When an unsupported 8-cation-layer (101) slab cleaved from ferroelectric o-HfO<sub>2</sub> (Pca21) (polar axis along c, 1×2 supercell, 1 O²⁻ transferred from the negative to the positive surface per 73 Å²) is calculated with r2SCAN+rVV10 (remark: the same calculation in HSE06 missed its lab check; the k-mesh can miss a band edge), the IE from the bulk valence band edge (P⁺ face) is 7.18 eV and the ionisation energy I from bulk E<sub>v</sub> at the surface with negative bound charge is 6.55 eV.

We ran one-shot HSE06 on r2SCAN+rVV10 orbitals and geometries on an M-phase (P21/c) ZrO<sub>2</sub> (111) film with 5 layers of metal ions and vacuum on both sides (surface cell: 2 × 1, adsorbates: none) (remark: this method missed its lab check; the k-mesh can miss a band edge) and found that its ionisation potential from the bulk valence band maximum averaged over the two faces is 7.93 eV.